Simulation summary

With GGA-PBEsol, we obtain for MoSi3C4 in Amm2 (at 6 GPa) a volume of 10.8 Å³ per atom.
Calculations on RuCoCuAl in P4mm (under +1.5% shear between [001] and [110]) with PBEsol+SOC yield a net magnetic moment of 0.39 μB per atom.